First-principles data

Q: What does r2SCAN on HSE06 geometries give for Ba on Hf's site next to a vacancy of O in monoclinic HfO2 (space group P21/c) (charge -1, spin 1/2, on the O site with 3 Hf at a mean 2.08 Å, about C1 symmetry, nucleus: Hf with 6 O at 2.07 to 2.19 Å, with the most spin) (remark: hardly checked against measurements for such a metal; the orbital term is left out, and may be large; the isotropic part lacks core polarization)?
A: The isotropic hyperfine coupling constant of ¹⁷⁷Hf is 239 MHz and the axial part (A∥ − A_iso)/2 of the ¹⁷⁷Hf hyperfine tensor is 14.5 MHz.

Q: What does HSE06 hybrid DFT give for the complex formed by a nitrogen atom occupying an oxygen lattice site and a nitrogen atom occupying an oxygen lattice site in hafnium(IV) silicate (HfSiO4) (space group I41/amd) (charge +1, spin 1/2, about C1 symmetry, nucleus: Hf with 6 O at 2.04 to 2.40 Å and 2 N at 2.14 to 2.25 Å, 2.14 Å from the atom with the most spin) (remark: a lower, rearranged state exists; the isotropic part lacks core polarization)?
A: The isotropic hyperfine coupling constant of ¹⁷⁷Hf is -13.3 MHz and the axial part (A∥ − A_iso)/2 of the ¹⁷⁷Hf hyperfine tensor is 2.40 MHz.

Q: What does HSE06 hybrid DFT give for Ga on Hf's site next to Ta on Hf's site in HfZrO4 (space group Pc) (polar orthorhombic phase, Hf and Zr in alternate (001) planes, charge +1, spin 1/2, about C1 symmetry, nucleus: Hf with 7 O at 2.03 to 2.37 Å, 2.37 Å from the atom with the most spin) (remark: a lower, rearranged state exists; the isotropic part lacks core polarization)?
A: The isotropic hyperfine coupling constant of ¹⁷⁷Hf is -11.9 MHz and the axial part (A∥ − A_iso)/2 of the ¹⁷⁷Hf hyperfine tensor is 0.36 MHz.